- TlInSeS (space group R3m, #160): r²SCAN calculated minimum direct band gap 1.23 eV
- BeAl2C2 (space group P-4m2, #115): r²SCAN density 2.82 g cm⁻³, decomposition energy (negative if stable) 131 meV/atom, atomization energy per atom 5.36 eV/atom
- magnesium boronitride (space group P4/mmm, #123): Boltzmann equation in r2SCAN Wigner coherence term as a fraction of the total lattice thermal conductivity at 300 K (r2SCAN, Boltzmann transport) 3.35 %, r2SCAN Boltzmann-transport lattice thermal conductivity anisotropy (highest/lowest direction) at 300 K 1.66, worst-direction phonon thermal conductivity kph at 300 K (Boltzmann transport, r2SCAN) 10.49 W/(m·K), mean phonon Γ/ω at 300 K (r2SCAN BTE) 2.07 %, lattice thermal conductivity (κxx + κyy + κzz)/3 at 300 K (r2SCAN, BTE) 15.10 W/(m·K)
- LaTiN2 (space group Pnma), double counting: following, bands: r2scan, kelvin: 600, wavelength: 5000: r2SCAN+DMFT at 600 K with no U on the anions paramagnetic gap from the DMFT optics calculation 0.0 eV, reflectance at a wavelength of 5000 nm from dynamical mean-field theory 86 %, optical absorption coefficient α at λ = 5000 nm (DMFT) 25.3 per μm, DMFT optical spectral weight below 0.5 eV relative to band theory 98 %, DMFT-calculated solar-weighted absorptance of the optically smooth metal 61 %, T_vis of a 10 nm metal film from DMFT 52 %